Computed values

Task: estimate the HSE06 result for the oxygen vacancy with an added hydrogen atom near the interface of orthorhombic Hf0.5Zr0.5O2(100) deposited on amorphous SiO2 (5.9 Å into the orthorhombic Hf0.5Zr0.5O2 from interface 1) (remark: one site in one model; the passivant doesn't stay bonded at the defect; its depth differs with its charge).
Answer: net spin moment (charge state +3) 0.00 μB, length of the H atom's shortest bond, to O (charge state +3) 0.966 Å and intrinsic atomic orbital (IAO) charge of the H atom (charge state +3) 0.36 e

Q: What does r2SCAN give for a near-interface Si dangling-bond defect backed by one Si and two O in SiO2 on Si(111) (1.4 Å into the amorphous SiO2 from interface 1, total charge +1, reaction: Si-H → bare Si + H in a nearby bond) (remark: one path at one site in one model; only H's modes are counted; the same calculation in HSE06 missed its lab check)?
A: The zero-point correction to the forward barrier (with hydrogen) is -0.143 eV, the zero-point correction to the forward barrier (with deuterium) is -0.101 eV, the zero-point correction to the reverse barrier (with hydrogen) is -0.096 eV, the zero-point correction to the reverse barrier (with deuterium) is -0.068 eV, the zero-point correction to the reaction energy (with hydrogen) is -0.048 eV and the zero-point correction to the reaction energy (with deuterium) is -0.034 eV.

Q: What does DD-r2SCAN give for the point defect Pd_Ga in β-Ga2O3 in #12 (on the Ga site with 6 O neighbours at a mean 2.00 Å, net spin 1 μB at charge 0 and 2 μB at charge -1) (remark: the host also self-traps holes; such barriers missed their lab check, and real ones can be far lower)?
A: The Marcus capture barrier (hole capture at charge -1) is 0.87 eV.

Q: What does DD-PBE0 on HSE06 geometries give for the C_Si-B_Si associate in zincblende SiC (3C polytype, charge 0, spin 1/2, about Cs symmetry, nucleus: Si with 4 C at 1.88 to 1.92 Å, 4.32 Å from the atom with the most spin)?
A: The net spin on the atom (in its Voronoi cell) is 0.010 electrons.

Task: estimate the HSE06 on r2SCAN geometries result for the recoil ejection of F from the surface of hydroxylated monoclinic HfO2(001), with 7.6 bridging OH per nm², then modified (OH replaced by F: 0.9 per nm²) (kick along the outward normal to the F atom, which has 2 F-Hf bonds to the surface and lies 0.60 Å below the highest atom, 1.06 nm² cell at 0 K) (remark: not checked against measurements).
Answer: frozen-atom removal energy (to take neutral F far away with every atom frozen) 7.06 eV

Q: What does r2SCAN give for O at the Cu(111)/β-Si3N4(0001) coincidence interface (substituting for Cu 0.7 Å from the interface plane, one solute atom per 0.50 nm², matched at 9:1 surface cells, rotated by 0°, Si3N4 strained by -0.3% and -0.3%) (remark: not checked against measurements; an idealized interface, with no sites tried inside the Si3N4; the solute relaxes over 1 Å off that site)?
A: The segregation energy from an interstitial site in bulk Cu (negative if bound) is -2.61 eV.

Task: estimate the r2SCAN ΔSCF on r2SCAN+rVV10 geometries result for an O atom (in ClMoO2; bonded to Mo, and to Zr of the surface; O-Mo 1.78 Å, O-surface Zr 2.14 Å) of reacted MoO2Cl2 (split into ClMoO2 (on O and Zr) and Cl (on Zr)) on bare monoclinic-phase ZrO2 (001) substrate (coverage 0.93 per nm²) (remark: its lab check passed, but had no case like this; the surface is metastable, as it has a lower form; other products may be lower).
Answer: core-level O 1s binding energy (from the vacuum level of the adsorbate-free surface, calibrated to one measured line) 536.73 eV, core-level O 1s binding-energy shift (relative to the substrate's own line) 1.06 eV, initial-state part of the O 1s shift (relative to the substrate's own line) 1.20 eV and final-state (screening) part of the O 1s shift (relative to the substrate's own line) -0.14 eV

Task: estimate the PBEsol result for an individual Na atom on the (110) surface of Mo (remark: the same calculation in r2SCAN+rVV10 missed its lab check on metal adatoms).
Answer: adsorption energy from the free atom (negative if bound) -2.176 eV